{"formula": "VW7", "sg": "P4/mmm", "xc": "DFT-PBEsol", "volume per atom [Å3/atom]": 15.3}
{"formula": "VNi5", "sg": "Cmmm", "xc": "N12", "volume per atom [Å3/atom]": 10.7}